Calculated properties

thermal ALD of NbSi2 on Si-terminated NbSi2(10-12) from NbCp(CO)4, then SiH3CH3, doses: 10 Pa for 2 s then 100 Pa for 10 s, with 5 s purges
functional: a mean-field microkinetic model on optB88-vdW//rev-vdW-DF2 (worse than guessing on published processes)
remark: this model missed its lab check; the model has no sink for the precursor's carbon, so any that stays limits growth; saturation is unsure, as dense layers rebuild the surface; no growth of NbSi2, with solid NbC favoured; that may be false, as this functional puts deposition too far uphill
net growth per cycle (GPC) of Nb at 100 °C: 0.00 atoms/nm²
net growth per cycle (GPC) of Si at 100 °C: 0.00 atoms/nm²